* amorphous Ga₂O₃ (a-Ga₂O₃), Ga atom (bonded to 6 O; 3.31 Å from the defect) at an O vacancy holding one H (charge -1; as H on metal; the missing O was bonded to 3 Ga; nearest metals Ga at 1.1 Å, Ga at 1.6 Å, Ga at 2.5 Å, Ga at 3.1 Å and Ga at 3.4 Å): DFT (r2SCAN) (remark: such values missed their lab check; a learned potential made the glass; metals trap two of the electrons, and in HSE06 such forms are almost never as stable as charge +1) ⁷¹Ga quadrupole coupling C_Q (eQV_zz/h) 8.5 MHz, quadrupole asymmetry parameter η 0.56